Computed values

According to PBEsol ΔSCF on r2SCAN+rVV10 geometries, a surface Ti atom (bonded to 5 O, and to N of the adsorbate; 1.6 Å below the adsorbate-free surface's top heavy atom) beside intact adsorbed NH3 on hydroxylated anatase TiO2(001), with 4.7 terminal OH per nm² (coverage 0.78 per nm²) (remark: the real surface's full reconstruction is left out; at best metastable, as a reacted form is lower; less sure for a transition metal in a compound) has a Ti 2p3/2 relative binding energy (substrate line set to zero) of -0.03 eV.